Calculated properties

SiGe (F-43m) with Tl on 3.12% of the Si sites (7.3×10²⁰ cm⁻³), ordered alloy, periodic array of neutral dopants, at the undoped r2SCAN lattice, no spin-orbit coupling; TASK on r2SCAN geometries (remark: not checked against measurements); hole–dopant scattering potential (rms matrix element × cell volume) for states 0.57 Å⁻¹ apart and 0.34 eV from the band edge: 150 eV Å³
clean Mo(110) surface, C atom (bonded to H, 2 C and Mg; one of 2 alike) of intact adsorbed MgCp2, surface coverage 0.89 nm⁻²; PBEsol ΔSCF on r2SCAN+rVV10 geometries (remark: not checked against measurements; partly dissociated, with a bond stretched by over 18%); core-level C 1s binding-energy shift (relative to C bonded to H, 2 C and Mg in gaseous MgCp2, after adding the adsorbate-free surface's work function): -1.02 eV
bare Cu(111), tricarbonyl(2,3-dimethylbutadiene)ruthenium adsorbed on a full inhibitor layer of ethanol (bound by EtOH → C2H5O* + ½ H2; 4.7 per nm²), less one molecule per cell,, 1.48 nm² cell; r2SCAN+rVV10; shortest adsorbate–surface H–Cu distance (H of the adsorbate, Cu of the surface): 2.91 Å; elevation of the precursor's Ru above the highest non-hydrogen atom of the undisturbed layer: 3.0 Å; net Bader charge on the adsorbed molecule: -0.06 e
amorphous TiO$_{2}$ surface bearing 4.1 OH groups per nm², reaction O-H* + MoO2Cl2 → O-MoO2Cl* + HCl, lateral cell area: 1.46 nm²; r2SCAN+rVV10 (remark: one patch of a glass that a learned potential made); transition-state Bader charge of the reacting H atom: 0.48 e; transition-state Bader charge of the reacting Mo atom: 2.61 e; transition-state Bader charge of the reacting Cl atom: -0.54 e
reaction of MoO$_{2}$F$_{2}$ with CH$_{3}$OH to form MoO$_{2}$(CH$_{3}$O)F and HF in the gas phase; transition-state theory with Eckart tunneling on r2SCAN-D4//ωB97X-D3(BJ) (remark: the same calculation in ωB97M-V missed its lab check on rates); log10 of the bimolecular rate constant in cm³/(molecule·s) at 100 °C (high-pressure limit): -14.5; log10 of the bimolecular rate constant in cm³/(molecule·s) at 200 °C (high-pressure limit): -14.5; log10 of the bimolecular rate constant in cm³/(molecule·s) at 300 °C (high-pressure limit): -14.4; log10 of the bimolecular rate constant in cm³/(molecule·s) at 400 °C (high-pressure limit): -14.4
In$_{2}$O$_{3}$ (amorphous), O atom (bonded to 4 In at 2.13 to 2.52 Å), sample 4, generated by quenching, no defect introduced; HSE06 on r2SCAN geometries (remark: such values missed their lab check; a learned potential made the glass); ¹⁷O quadrupole coupling C_Q (eQV_zz/h): -2.44 MHz
fluorine substituting for oxygen in amorphous indium gallium zinc oxide (In:Ga:Zn = 2:1:1), E$_{F}$ at the CB minimum, chemical potentials set to half the F$_{2}$ and O$_{2}$ energies, oxygen site previously 1.79 Å from Ga, 1.93 Å from Zn and 2.08 Å from In; hybrid DFT (HSE06) (remark: a learned potential made the glass; not checked against measurements; one site in one model); formation energy of the defect in the +1 charge state: -1.02 eV; formation energy of the defect in the -1 charge state: 1.57 eV
amorphous Si3N4 with 4.3 NH2 and 4.3 NH per nm², carrying the product of RuO4 → RuO4* (with new covalent bonds), reaction RuO2(μ-O)2* + H2 → (RuO2(μ-O)2·H2)* (with its H-H bond parted), lateral cell area: 1.16 nm²; HSE06-D3(BJ)//r2SCAN+rVV10 (remark: not checked against measurements; a spin crossing wasn't calculated; its edge-sharing tetrahedra may be unusually reactive; one patch of a glass that a learned potential made; the precursor's own reaction is doubtful; the slab has a lower form); activation barrier from the adsorbed state: 0.82 eV; E$_{TS}$ relative to the separated reactants: 0.72 eV
Au adatom on free-standing monolayer h-BN; dielectric-dependent range-separated hybrid r2SCAN; lowest-energy charge state for a mid-gap Fermi level: 0.00 e; highest thermodynamically stable charge state: 1 e; most negative stable charge state: -1 e
amorphous InGaZnO4 of low density (5.24 g/cm³), O atom (bonded to 1 In, 1 Ga and 1 Zn; 3.31 Å from the defect) at interstitial H (charge -1; as H on metal; nearest metals Zn at 1.6 Å, Zn at 1.8 Å, Zn at 3.3 Å, Ga at 3.4 Å and Ga at 3.7 Å); DFT (r2SCAN) (remark: such values missed their lab check; a learned potential made the glass; usually not the lowest form at this charge); ¹⁷O quadrupole coupling C_Q (eQV_zz/h): 4.75 MHz; electric field gradient asymmetry parameter: 0.53
gas-phase reaction CHF3 → CF2 + HF; CCSD(T)//PBE0-D3(BJ) (remark: not checked against measurements); reaction enthalpy at 298 K: 226.5 kJ mol⁻¹
organosilicate glass (SiCOH) with CH3/Si = 1/3 (Si$_{30}$C$_{10}$O$_{55}$H$_{30}$ model), one NO molecule, at the bottleneck in one periodic cell, closest contact 2.18 Å between N of the gas and H of the glass, opening centred 1.66 Å from the nearest atom of the undisturbed structure; r2SCAN+rVV10 (remark: the glass is a bond-switching model; the search can miss sites where the gas takes an electron or reacts; the barrier is only a lower bound for its path; the top is approximate, as no saddle converged); site-to-site jump distance across the barrier: 3.7 Å; largest net atomic displacement in the glass network on barrier crossing: 1.9 Å
Ca⁺ + S dissociation channel of isolated CaS⁺; ωB97M-V//ωB97X-D3(BJ) (remark: not checked against measurements); ΔE of dissociation at 0 K: 2.82 eV
amorphous In-Ga-Zn oxide (In:Ga:Zn = 10:1:1), O atom (bonded to 3 In and 1 Ga; 3.80 Å from the defect) at an O vacancy holding two H (charge 0; as two H on metals; the missing O was bonded to 4 In; nearest metals In at 2.1 Å, In at 2.2 Å, In at 2.3 Å, In at 2.3 Å and In at 3.4 Å); LAK on r2SCAN geometries (remark: such values missed their lab check; a learned potential made the glass); ¹⁷O quadrupole coupling C_Q (eQV_zz/h): -1.39 MHz
thermal ALD of Ru on Ru(0001) from Ru(C6H6)(tmm), then chd, doses: 10 Pa for 2 s then 100 Pa for 10 s, with 5 s purges, chd: 1,3-cyclohexadiene, tmm: trimethylenemethane; a mean-field microkinetic model on r2SCAN+rVV10//rev-vdW-DF2 (worse than guessing on published processes) (remark: this model missed its lab check; the model has no sink for the precursor's carbon, so any that stays limits growth; no growth of Ru, with solid C favoured; that may be false, as this functional puts deposition too far uphill; not yet steady); net GPC (Ru, 100 °C): 0.00 atoms/nm²; net GPC (Ru, 200 °C): 0.00 atoms/nm²
an O vacancy in amorphous In-Ga-Zn oxide (In:Ga:Zn = 2:3:1), mean over O sites bonded to 3 In + 1 Ga; DFT (r2SCAN) (remark: a learned potential made the glass; not checked against measurements); site energy relative to the O-site mean in charge state +2: -0.17 eV